Calculated properties

an optimally tuned hybrid (PBE-based) gives KZnSb in P63/mmc a tuned share of exact exchange at short range of 31.2 % and a spread of the Wannier function that it's tuned on of 4.41 Å².
an optimally tuned hybrid (PBE-based) gives SrCaSi in Pnma a tuned share of exact exchange at short range of 14.8 % and a spread of the Wannier function that it's tuned on of 5.16 Å².
an optimally tuned hybrid (PBE-based) gives Ga2GeI8 in C2/m a tuned share of exact exchange at short range of 45.6 % and a spread of the Wannier function that it's tuned on of 2.35 Å².
an optimally tuned hybrid (PBE-based) predicts that CaPtF6 in R-3 has a tuned share of exact exchange at short range of 41.7 % and a spread of the Wannier function that it's tuned on of 2.43 Å².
an optimally tuned hybrid (PBE-based) gives KSb2Se4 in P-1 a tuned share of exact exchange at short range of 27.7 % and a spread of the Wannier function that it's tuned on of 2.46 Å².
an optimally tuned hybrid (PBE-based) gives SrGaSiH in P3m1 a tuned share of exact exchange at short range of 9.9 % and a spread of the Wannier function that it's tuned on of 4.81 Å².
an optimally tuned hybrid (PBE-based) gives Ba3In2O6 in I4/mmm a tuned share of exact exchange at short range of 22.9 % and a spread of the Wannier function that it's tuned on of 1.49 Å².
an optimally tuned hybrid (PBE-based) gives Zn2HfO4 in C2/m a tuned share of exact exchange at short range of 27.3 % and a spread of the Wannier function that it's tuned on of 1.01 Å².
an optimally tuned hybrid (PBE-based) predicts that Zn3Te2Se in Cc has a tuned share of exact exchange at short range of 35.3 % and a spread of the Wannier function that it's tuned on of 3.40 Å².
an optimally tuned hybrid (PBE-based) predicts that CuCdAlS3 in Cm has a tuned share of exact exchange at short range of 26.7 % and a spread of the Wannier function that it's tuned on of 0.68 Å².
an optimally tuned hybrid (PBE-based) predicts that wurtz-stannite Cu2HgSiS4 has a tuned share of exact exchange at short range of 26.6 % and a spread of the Wannier function that it's tuned on of 0.63 Å².
an optimally tuned hybrid (PBE-based) predicts that GeAs4Te7 in P-3m1 has a tuned share of exact exchange at short range of 19.3 % and a spread of the Wannier function that it's tuned on of 7.21 Å².